First-principles data

compound  space group  system  functional  result
orthorhombic Ca4Mn3Zn  Pmm2  at 1.5 GPa  r²SCAN  lattice constant a 3.947 Å; lattice constant b 4.581 Å; lattice constant c 11.65 Å; density 3.078 g/cm³; mean distance to the nearest neighbour 2.922 Å; shortest distance from Zn to its first shell of neighbours 2.662 Å
VMnAl2  P4/mmm  -3% biaxial strain in the (001) plane  SevenNet-0 (machine-learned potential)  volume 14 Å³ per atom
Ga4N2AsSb  P-4m2  -  SCAN  density of states within about 0.2 eV of the Fermi level 0.222 states/eV per atom
trigonal ordered CdS0.5Se0.25Te0.25  P3m1  -  PBEsol  lattice constant a 4.284 Å; lattice constant c 14.02 Å; density 5.367 g/cm³; mean distance to the nearest neighbour 2.587 Å